First-principles data

NbV<sub>5</sub> in P-3m1, trigonal, uniaxially strained by -2% along [0001] | r2SCAN | average transverse strain 0.849 %
4H-germanium in P6<sub>3</sub>/mmc, hexagonal, uniaxially strained by +2% along [0001] | r2SCAN | average transverse strain -0.244 %
V<sub>7</sub>Ru in I4/mmm, tetragonal, uniaxially strained by -3% along [001] | r2SCAN | average transverse strain 1.011 %
V5Mo3 in P4/mmm, +1.2% uniaxial strain along [001] | r2SCAN | average transverse strain -0.396 %
Ba<sub>2</sub>SrI<sub>6</sub> in P-62m, hexagonal, uniaxially strained by +0.8% along [11-20] | HSE06 | average transverse strain -0.293 %
TeAs<sub>2</sub> in P-3m1, trigonal, uniaxially strained by -0.75% along [1-100] | r²SCAN+D3(BJ) | average transverse strain 0.332 %
Ti<sub>4</sub>SnSiC<sub>2</sub> in P-6m2, hexagonal, uniaxially strained by +1% along [11-20] | r2SCAN | average transverse strain -0.219 %
trirutile magnesium tantalate, uniaxially strained by -1.5% along [110] | HSE06 | average transverse strain 0.210 %
TiIr in P4/mmm, tetragonal, uniaxially strained by -0.8% along [001] | r2SCAN | average transverse strain 0.292 %
CsSn<sub>2</sub>Br<sub>5</sub> in I4/mcm, tetragonal, uniaxially strained by -3% along [110] | r2SCAN | average transverse strain 0.756 %
U<sub>4</sub>ReOsAl<sub>6</sub> in P-3m1, trigonal, uniaxially strained by +3% along [0001] | PBEsol | average transverse strain -0.846 %
HfTa2Ge2 in P4/mbm, +1% uniaxial strain along [110] | r2SCAN | average transverse strain -0.274 %